Computed values

Q: What does r2SCAN with HSE06 band edges give for interstitial Ni in InAl3P4 [P-43m] (an ordered alloy, with the pure elements as reservoirs) (remark: a lower state may be missing; not checked against measurements)?
A: The defect formation enthalpy with the Fermi energy at midgap is 1.01 eV and the favoured charge state with the Fermi energy at the middle of the band gap is 0.00 e.

Q: What does HSE06 give for the Co_Nb defect in B-Nb2O5 (Δμi = 0 for all elements, relative to the elemental phases) (remark: a hybrid suits this metal reservoir poorly; not checked against measurements)?
A: The defect formation enthalpy with the Fermi energy at midgap is 7.52 eV, the favoured charge state with the Fermi energy at the middle of the band gap is -2 e, the formation energy at the VBM for charge state +4 is 3.71 eV, the formation energy at the VBM for charge state +3 is 4.16 eV, the formation energy at the VBM for charge state -2 is 11.60 eV and the formation energy at the VBM for charge state -3 is 13.87 eV.

Task: estimate the HSE06 result for the Ir_Si defect in Si2CN4 [Aea2, no. 41] (Δμi = 0 for all elements, relative to the elemental phases) (remark: a hybrid suits this metal reservoir poorly; not checked against measurements).
Answer: defect formation enthalpy with the Fermi energy at midgap 6.91 eV, favoured charge state with the Fermi energy at the middle of the band gap -1 e, formation energy at the VBM for charge state +1 5.86 eV, formation energy at the VBM for charge state 0 7.26 eV, formation energy at the VBM for charge state -1 9.80 eV and formation energy at the VBM for charge state -2 14.12 eV

Task: estimate the r2SCAN with HSE06 band edges result for interstitial N in cubic Sc2O3 [Ia-3] (with the pure elements as reservoirs) (remark: a lower state may be missing; not checked against measurements).
Answer: defect formation enthalpy with the Fermi energy at midgap 4.31 eV and favoured charge state with the Fermi energy at the middle of the band gap -1 e

Task: estimate the HSE06 result for the Nb_Bi defect in alpha-Bi2Se3 (Δμi = 0 for all elements, relative to the elemental phases) (remark: a hybrid suits this metal reservoir poorly; not checked against measurements).
Answer: defect formation enthalpy with the Fermi energy at midgap -1.24 eV, favoured charge state with the Fermi energy at the middle of the band gap 2 e, formation energy at the VBM for charge state +2 -2.08 eV and formation energy at the VBM for charge state +1 -1.45 eV

Q: What does HSE06 give for the Li_Bi defect in Aurivillius-phase Ta2Bi2SrO9 [Cmc21, no. 36] (Δμi = 0 for all elements, relative to the elemental phases) (remark: not checked against measurements)?
A: The defect formation enthalpy with the Fermi energy at midgap is 0.05 eV, the favoured charge state with the Fermi energy at the middle of the band gap is -2 e and the formation energy at the VBM for charge state -2 is 3.81 eV.

Task: estimate the r2SCAN+rVV10 with HSE06 band edges result for the Ar_i defect in ordered Mg0.5Zn0.5Se [P-4m2, no. 115] (ordered alloy, chemical potentials referenced to the elemental phases) (remark: a lower state may be missing; not checked against measurements).
Answer: defect formation enthalpy with the Fermi energy at midgap 2.95 eV and favoured charge state with the Fermi energy at the middle of the band gap 0.00 e

Task: estimate the rev-vdW-DF2 with HSE06 band edges result for the W_i defect in luzonite-type Ga0.75Al0.25As (ordered alloy, chemical potentials referenced to the elemental phases) (remark: a lower state may be missing; not checked against measurements).
Answer: defect formation enthalpy with the Fermi energy at midgap 4.76 eV and favoured charge state with the Fermi energy at the middle of the band gap 1 e